With HSE06, we obtain for ScIrSi3 (space group I4mm) a compression modulus of 145 GPa. Calculations on Rb4Li2BiSb (space group Amm2) (+3% uniaxial strain along [001]) with rev-vdW-DF2 yield a calculated E_gap of 0.41 eV. Calculations on In5GaP4Sb2 (space group C222) with HSE06 yield a calculated E_gap of 0.68 eV. Calculations on HfRh (space group Pm-3m) with LDA+SOC yield a DOS within ~0.2 eV of EF of 0.900 states/eV per atom and an avg. Fermi velocity vF of 5.522 10⁵ m/s. Calculations on Ti2WNi (space group P4/mmm) with EAM (force field) (remark: doubtful: it relaxed to a cell whose proportions differ from the given one's by over 8%) yield an elastic stiffness constant C44 of 97.11 GPa, a Hill-averaged Poisson ratio of 0.324, a longitudinal wave speed cL in a polycrystal of 5.258 km/s, an aggregate shear-wave velocity VS of 2.683 km/s and a Debye temperature from elastic constants of 358.3 K. Calculations on Ga2B4N3P3 (space group C222) with PET-OMAD-S (machine-learned potential) yield a VRH shear modulus G of 99.83 GPa, a Hill Young's modulus EH of 253.5 GPa, a Hill-averaged Poisson ratio of 0.269, an estimated Vickers hardness (empirical correlation) of 15.07 GPa, a longitudinal wave speed cL in a polycrystal of 8.642 km/s and an aggregate shear-wave velocity VS of 4.855 km/s. Calculations on TaAlPt3 (space group Cmcm) (on the lattice of TaAlRu3) with OFR2 yield a DOS within ~0.2 eV of EF of 0.424 states/eV per atom. Calculations on AgIn2PSe2 (space group I-4m2) (-0.5% biaxial strain in the (001) plane) with optPBE-vdW yield a calculated E_gap of 0.00 eV.